First-principles data

Formula, Method, Remark, Result
"P6₃mc zinc oxide (0001)B deposited on P-3m1 hafnium diselenide (0001), lattice match 2", r2SCAN+rVV10, -, work of separation 0.627 J/m²; shortest distance across 2.39 Å
"Cmcm titanium disilicide (010) deposited on Pnma Cd₂GeAs₄(101), lattice match 3", r2SCAN+rVV10, this method failed a lab check: work of separation, work of separation 1.61 J/m²
"R-3 MgTiO3(01-12) on Fd-3m Si(110), fit 2", r2SCAN+rVV10, -, work of separation 1.47 J/m²; shortest distance across 1.70 Å; interface dipole -1.89 eV
Fm-3m lead selenide (100) deposited on I4/mmm tin(IV) fluoride (001), r2SCAN+rVV10, -, work of separation 0.261 J/m²; shortest distance across 2.70 Å; interface dipole -2.13 eV
"P6₃/mmc zirconium(0001) deposited on Fd-3m carbon(110), lattice match 4", r2SCAN+rVV10, this method failed a lab check: work of separation, work of separation 5.64 J/m²
F-43m indium arsenide (110) deposited on Fddd SrN₆(011), r2SCAN+rVV10, -, work of separation 0.565 J/m²; shortest distance across 2.37 Å; interface dipole 0.303 eV
In0.5Ga0.5As0.125Sb0.875/In0.75Al0.25Sb on In0.5625Al0.4375Sb(001), HSE06 with spin–orbit coupling, a layer has next to no gap, electron barrier from the first layer into the second 0.474 eV; hole barrier from the first layer into the second 0.0858 eV; computed first layer's gap -0.00297 eV; computed second layer's gap 0.556 eV
R-3m MgAl2Se4(0001) on Cmcm Ta3N5(001), r2SCAN+rVV10, -, work of separation 0.396 J/m²; shortest distance across 3.00 Å; interface dipole -0.726 eV
P2₁/c Pt₅Se₄(001) deposited on F-43m gallium nitride (110), r2SCAN+rVV10, this method failed a lab check: work of separation, work of separation 1.23 J/m²
P6₃/mmc tungsten disulfide (0001) with an I4/mmm K₂HgO₂(001) overlayer, r2SCAN+rVV10 with HSE06 band edges, -, valence offset (film less substrate) 0.519 eV; conduction offset (film less substrate) 2.30 eV
W₀.₇₅Mo₀.₂₅S₂/HfSSe heterobilayer, r2SCAN+rVV10 with HSE06 band edges, -, electron barrier from the lower sheet into the upper 0.859 eV
stack of two TlSiTe₃ monolayers, r2SCAN+rVV10, this method failed a lab check: work of separation, work of separation 0.316 J/m²
Fm-3m diiridium phosphide (110) deposited on R-3m barium orthovanadate (01-12), r2SCAN+rVV10, this method failed a lab check: work of separation, work of separation 0.938 J/m²
Im-3m Na(111) on Pnma Ni3B(010), r2SCAN+rVV10, -, work of separation 1.70 J/m²; shortest distance across 2.62 Å; contact potential -1.72 eV
Fm-3m silver(100) contact to P4/nmm lanthanum fluorosulfide (001), r2SCAN+rVV10 with HSE06 band edges, this method failed a lab check: a barrier's change between two metals on one substrate, electron barrier -0.0650 eV; hole barrier 2.42 eV
interface between GaTi and amorphous zirconia, r2SCAN with HSE06 band edges, a learned potential made the glass; doubtful, hole barrier 3.95 eV
gadolinium monosilicide contact on SiGe(110), r2SCAN with HSE06 band edges, 4f levels left out, electron barrier 0.632 eV; hole barrier 0.402 eV
amorphous La0.5Ta0.5O1.71N0.19 on 4H-SiC, r2SCAN with hybrid band edges, a learned potential made the glass, hole barrier 1.50 eV
cadmium chloride/BiClTe heterobilayer, HSE06 with r2SCAN's spin-orbit shift, -, computed lower sheet's gap 1.54 eV; computed upper sheet's gap 5.39 eV
P2₁/c lanthanum oxyorthosilicate (100) deposited on F-43m boron nitride (110), r2SCAN+rVV10, -, work of separation 1.17 J/m²; shortest distance across 1.47 Å; interface dipole -2.78 eV
F-43m ZnSe(100) on P21/m HfSe3(001), r2SCAN+rVV10, -, work of separation 0.301 J/m²; shortest distance across 2.96 Å; interface dipole 0.600 eV
calcium fluoride (110)/chromium(110) interface, r2SCAN+rVV10, -, spacing 1.86 Å
Ga₀.₅In₀.₅P/AlP₀.₄₃₇₅As₀.₅₆₂₅ heterostructure grown on GaAs(001), HSE06 with spin–orbit coupling, -, electron barrier from the first layer into the second -0.254 eV; hole barrier from the first layer into the second 0.228 eV; computed first layer's gap 1.94 eV; computed second layer's gap 1.91 eV
"F-43m InP(110) on Pmmm KAuO2(010), fit 2", r2SCAN+rVV10, -, work of separation 0.257 J/m²; shortest distance across 3.12 Å; interface dipole 1.16 eV